Compound	Space group	Method	Remark	Net moment [μB/atom]	observed
TlCuSO₅H	P2₁/m, No. 11	r2SCAN+U+rVV10	the magnetic order is undecided	0.11	-
Al₈LaSr₃	Cmcm, No. 63	DFT (r2SCAN)	the magnetic order is undecided	0.05	-
LiTiV2F15	P21	r2SCAN+U+rVV10	-	0.00	-
Zr₅Hf₄N₁₀	P6₃/mmc, No. 194	DFT (r2SCAN)	-	0.00	-
Zr₂Gd₂O₇	Ama2, No. 40	DFT (r2SCAN)	the magnetic order is undecided	0.00	-
Bi₂Pd₂Sr	P4/nmm, No. 129	DFT (r2SCAN)	-	0.00	-
ZnKH₃	C2/c, No. 15	DFT (r2SCAN)	-	0.00	-
Sn₃InCsSe₂S₆	P3̄m1, No. 164	r2SCAN+rVV10	-	0.00	-
HfY₆N₆F₂	R3̄m, No. 166	r2SCAN+rVV10	-	0.00	-
Pd₇Fe₂	C2/m, No. 12	DFT (r2SCAN)	-	1.00	-
Ta5W2C5	I4/mmm	DFT (r2SCAN)	-	0.00	-
InAuO₂	Cmcm, No. 63	DFT (r2SCAN)	-	0.00	-
CuAgAl	P2/m	DFT (r2SCAN)	-	0.00	-
ScCuSrBaO₃Te	P4/nmm, No. 129	r2SCAN+rVV10	-	0.00	-
epsilon-FeSi	-	DFT-PBEsol	-	0.00	FeSi (phase not stated): saturation moment per atom 0.1 μB (5 K, disordered alloy, per Fe atom, magnetisation measurements)
Li2O	Fm-3m	r2SCAN+rVV10	-	0.00	-